DFT results

ωB97M-V//ωB97X-D3(BJ) gives gaseous Sb(OMe)3 (name: trimethoxoantimony) a contribution of antimony 5p atomic orbitals to the molecular orbital holding the excess electron in the relaxed anion of 76 %, a contribution of oxygen 2p atomic orbitals to the molecular orbital holding the excess electron in the relaxed anion of 20 % and an excess-electron orbital RMS radius (optimised anion) of 1.9 angstrom.